Calculated properties

Compound & Symmetry & Method & Atomic volume [Å³ per atom] \\
\hline
SnSeS & R3m & HSE06+D3 & 23.6 \\
ScPb$_6$As$_7$ & R$\bar{3}$ & revTPSS & 25.4 \\
CrWO$_4$ & Cmmm & r2SCANh & 10.4 \\
Sc$_3$BiSb$_2$ & P6$_3$/mmc & r2SCAN & 26.1 \\
K2Na6PdGa & P4/nmm & r2SCAN & 39.0 \\
YWC$_2$ & Pnma & r2SCAN & 13.0 \\
TlNbI3Br2Cl & Cc & r2SCAN+rVV10 & 35.3 \\
K$_2$AlOHF$_5$ & P2 & r2SCAN & 13.8 \\